- cubic dysprosia, point defect Ti$_{Dy}$, lattice site of multiplicity 8 and Wyckoff letter a, bonded to 6 O, bond lengths averaging 2.28 Å: HSE06 distance from the Ti atom to its nearest neighbour, O (charge +1) 1.99 Å, displacement of the Ti atom from the lattice site (charge +1) 0.02 Å, distance from the Ti atom to its nearest neighbour, O (charge 0) 2.12 Å, displacement of the Ti atom from the lattice site (charge 0) 0.00 Å, distance from the Ti atom to its nearest neighbour, O (charge -1) 2.25 Å, displacement of the Ti atom from the lattice site (charge -1) 0.00 Å
- monoclinic hafnia in #14, point defect Ti$_{Hf}$: HSE06 (remark: this charge state isn't settled) distance from the Ti atom to its nearest neighbour, O (charge -2) 2.13 Å, displacement of the Ti atom from the lattice site (charge -2) 0.06 Å
- ferroelectric lithium tantalate, point defect Ti$_{Ta}$: r2SCAN (remark: this charge state isn't settled) distance from the Ti atom to its nearest neighbour, O (charge +3) 1.78 Å, displacement of the Ti atom from the lattice site (charge +3) 0.61 Å, distance from the Ti atom to its nearest neighbour, O (charge +2) 1.80 Å, displacement of the Ti atom from the lattice site (charge +2) 0.39 Å, distance from the Ti atom to its nearest neighbour, O (charge -2) 1.93 Å, displacement of the Ti atom from the lattice site (charge -2) 0.05 Å
- YAG (yttrium aluminum garnet) in #230, point defect Ti$_{i}$: HSE06 distance from the Ti atom to its nearest neighbour, O (charge +4) 1.79 Å, distance from the Ti atom to its nearest neighbour, O (charge +3) 1.78 Å, distance from the Ti atom to its nearest neighbour, O (charge +2) 1.93 Å, distance from the Ti atom to its nearest neighbour, O (charge 0) 2.10 Å, distance from the Ti atom to its nearest neighbour, O (charge -2) 2.12 Å